Computed values

The (101) surface plane of TlEuMo2O8 [P4/nnc] (terminated by a half layer of Tl, with O beneath) was studied in r2SCAN, where its Eu magnetic moment (topmost sites, within atomic spheres) equals 5.98 μB. The (10-11) surface plane of Ba3Gd4O9 [R32] (O-terminated, with BaO beneath) was studied in r2SCAN, where its Gd magnetic moment (topmost sites, within atomic spheres) equals 6.76 μB. The (010) surface plane of Co(VO)2(PO4)2 [P21/c] (terminated by a half layer of O, with V beneath) was studied in r2SCAN+U, where its V magnetic moment (topmost sites, within atomic spheres) equals 0.73 μB and its Co magnetic moment (topmost sites, within atomic spheres) equals 2.52 μB. The (001) surface plane of BaMn2P2 [I4/mmm] (terminated by a half layer of Ba, with P beneath) was studied in r2SCAN (remark: The ionisation energy lies outside the usual range, so it may be wrong), where its Mn magnetic moment (topmost sites, within atomic spheres) equals 3.70 μB. The (110) surface of Co3In2O8 [C2/m] (ending in O over O and In) was studied in r2SCAN, where its Co magnetic moment (topmost sites, within atomic spheres) equals 1.79 μB. The (10-1) surface plane of Bi6RuO12 [P-1] (Bi-terminated, with O and BiO beneath) was studied in r2SCAN, where its Ru magnetic moment (topmost sites, within atomic spheres) equals 1.11 μB. Within r2SCAN+U, the (010) surface plane of NiMnIn2O6 [P21/c] (O-terminated, with O and InO beneath) is found to have a Ni magnetic moment (topmost sites, within atomic spheres) of 1.63 μB and a Mn magnetic moment (topmost sites, within atomic spheres) of 2.63 μB. Within r2SCAN+U, the (010) surface plane of Ba5Mo2O10 [Cc] (terminated by a half layer of Ba4O2, with O beneath) is found to have a Mo magnetic moment (topmost sites, within atomic spheres) of 0.43 μB. The (0001) surface plane of EuCuP [P63/mmc] (terminated by a half layer of Eu, with CuP beneath) was studied in r2SCAN, where its Eu magnetic moment (topmost sites, within atomic spheres) equals 6.88 μB. The (100) surface of La4Os6O19 [I23] (ending in 2 O over O) was studied in r2SCAN, where its Os magnetic moment (topmost sites, within atomic spheres) equals 0.38 μB. The (105) surface of ZnNi4O5 [Immm] (ending in ZnNi4O5 over ZnNi4O5) was studied in r2SCAN+U, where its Ni magnetic moment (topmost sites, within atomic spheres) equals 1.65 μB. Within r2SCAN, the (110) surface of Tb4Fe3B6 [C2/m] (ending in half a plane of B over Tb, Tb, 2 B and Fe) (remark: 4f moments left out) is found to have a Fe magnetic moment (topmost sites, within atomic spheres) of 2.12 μB. The (01-12) surface plane of Fe2Co3Ge [P-3m1] (Fe2Co3Ge-terminated, with Fe2Co3Ge beneath) was studied in r2SCAN, where its Fe magnetic moment (topmost sites, within atomic spheres) equals 3.16 μB and its Co magnetic moment (topmost sites, within atomic spheres) equals 1.74 μB. Within r2SCAN, the (11-3) surface plane of double perovskite La2NiIrO6 (O-terminated, with 3 O beneath) is found to have a Ni magnetic moment (topmost sites, within atomic spheres) of 1.49 μB. Within r2SCAN, the (001) surface of beta-Cu2V2O7 [C2/c] (ending in Cu over O) is found to have a Cu magnetic moment (topmost sites, within atomic spheres) of 0.58 μB. The (10-14) surface plane of SrMo2(PO4)3 [R-3c] (O-terminated, with O and Mo beneath) was studied in r2SCAN, where its Mo magnetic moment (topmost sites, within atomic spheres) equals 1.21 μB.